| crystal | system | method | density of states N(E) averaged over approximately EF ± 0.2 eV [states/eV per atom] | spin polarisation of the electronic states near the Fermi level [%] | largest atomic spin magnetic moment [μB] |
|---|---|---|---|---|---|
| Fe | (111) film, about 8 Å thick | PW91 | 1.175 | 13.03 | 2.741 |